An antimony atom occupying a tungsten lattice site (Sb_{W}) in tungsten trioxide [P2_1/c, #14] was studied in DFT-r2SCAN, where its unpaired electron count at charge +2 equals 1, its unpaired electron count at charge +1 equals 0.0, its unpaired electron count at charge 0 equals 1 and its unpaired electron count at charge -1 equals 0.0.

Interstitial F in Ir [Fm-3m] (most stable site, F next to 4 Ir, F taken from F2 gas) was studied in r2SCAN+rVV10 on rescaled r2SCAN geometries (remark: not checked against measurements), where its solution energy without ZPE correction equals 4.08 eV and its energy of solution corrected for zero-point vibrations using r2SCAN frequencies equals 4.14 eV.